Calculated properties

- tetragonal LaRu2P2(1 0 1) surface (space group I4/mmm), 7.5 Å film: DFT (PBEsol) mean distance to the nearest neighbour 2.447 Å, distance between the film's outermost nuclei 6.402 Å, shortest distance between two atoms 2.255 Å
- Fe2SeTe (space group P4mm), sheet, 4 layers: rev-vdW-DF2 mean distance to the nearest neighbour 2.431 Å, height between the outermost atoms 21.82 Å, mean spacing of the layers 6.127 Å